compound  symmetry  case  functional  remark  result
hexagonal YbZnSn (101̄0) surface  #186  4.0 Å film  r2SCAN  -  mean distance to the nearest neighbour 2.741 Å; distance between the film's outermost nuclei 2.616 Å; shortest distance between two atoms 2.568 Å
SrCaPd2P2  Pmm2  -  HSE06  doubtful: the cell and its end members may not have kept one structure  energy of mixing from CaPdP and SrPdP in the Pmc21 structure 31.9 meV/atom